r²SCAN run on IrAl6Si2 in P-62m finished: interband ε2 (0.5 eV) = 29, interband ε2 (0.75 eV) = 42, interband ε2 (1 eV) = 29, interband ε2 (1.25 eV) = 21, interband ε2 (1.5 eV) = 28, interband ε2 (2 eV) = 37
r²SCAN run on τ-Ni21B6Sb2 finished: interband ε2 (0.5 eV) = 100, interband ε2 (0.75 eV) = 58, interband ε2 (1 eV) = 38, interband ε2 (1.25 eV) = 25, interband ε2 (1.5 eV) = 22, interband ε2 (2 eV) = 17
r²SCAN+rVV10 run on BiTi2Se6 in C2/m finished: interband ε2 (3 eV) = 8.6, interband ε2 (5 eV) = 9.8
r²SCAN run on Ga in Cmce finished: interband ε2 (3 eV) = 20, interband ε2 (5 eV) = 4.3
r²SCAN+rVV10 run on Y8AsP3Te3 in R-3m finished: interband ε2 (3 eV) = 7.2, interband ε2 (5 eV) = 9.0
r²SCAN run on Sc2HfGaC in P4/mmm finished: interband ε2 (0.5 eV) = 0.47, interband ε2 (0.75 eV) = 0.06, interband ε2 (1 eV) = 0.45, interband ε2 (1.25 eV) = 4.7, interband ε2 (1.5 eV) = 12, interband ε2 (2 eV) = 19
r²SCAN run on TaO in Pm-3m finished: interband ε2 (0.5 eV) = 7.9, interband ε2 (0.75 eV) = 15, interband ε2 (1 eV) = 28, interband ε2 (1.25 eV) = 18, interband ε2 (1.5 eV) = 13, interband ε2 (2 eV) = 18
r²SCAN run on SrAgAl in P21/c finished: interband ε2 (3 eV) = 6.6, interband ε2 (5 eV) = 3.9